Simulation summary

r²SCAN predicts that Pd₂BeAl in P4/mmm has an energy of formation of -0.70 eV/atom.
r2SCAN+rVV10 predicts that Li₃Y₂IrI₄ in R3̄m has an energy of formation of -1.24 eV/atom.
vdW-DF-cx gives Mo₂CF₂ in P3̄m1 an energy of formation of -1.09 eV/atom.
r²SCAN predicts that Mg2RhPd in Fm-3m has an energy of formation of -0.63 eV/atom.
r²SCAN predicts that Sr₂BeSi₂O₇ in P4̄2₁m has an energy of formation of -3.22 eV/atom.
r²SCAN gives ScNiOsH₆ in F4̄3m an energy of formation of -0.23 eV/atom.
r²SCAN gives LiTcGa₂ in I4/mmm an energy of formation of -0.26 eV/atom.
r²SCAN predicts that PbSm₃Ga₅O₁₄ in P3 has an energy of formation of -2.50 eV/atom.
r²SCAN gives Sn₂SbTe₂ in I4/m an energy of formation of -0.15 eV/atom.
r²SCAN predicts that Ag2PbI4 in I422 has an energy of formation of -0.41 eV/atom.
r²SCAN predicts that Na2ThTi3O9 in Pnma has an energy of formation of -3.25 eV/atom.
r²SCAN predicts that wurtzite CoO in P63mc has an energy of formation of -1.11 eV/atom. Experimentally, CoO (cubic, Fm-3m) has a formation enthalpy of -238.9 kJ/mol (298 K).